Compound  Symmetry  Case  Method  Result
Sc2AlN3  P-3m1, no. 164  ε_[0001] = +2.4%, uniaxial  DFT (PBE)  hole mass (harmonic mean over directions) 0.480 m_e; energy relative to the unstrained cell 8.015 meV/atom; uniaxial stress, positive in tension 10.41 GPa
Hf3S4Se2  -  sheet, +0.5% uniaxial strain in its plane, at right angles to a shortest lattice vector  DFT (PBE)  hole mass (harmonic mean over directions) 0.221 m_e; energy relative to the unstrained cell 0.191 meV/atom; uniaxial stress, positive in tension 0.366 N/m